Simulation summary

When Cs3CuF7 (P4/mbm) is calculated with r2SCAN, the formation energy is -2.35 eV per atom.

We ran r2SCAN on UPtGa5 (P4/mmm) and found that its formation energy is -0.54 eV per atom.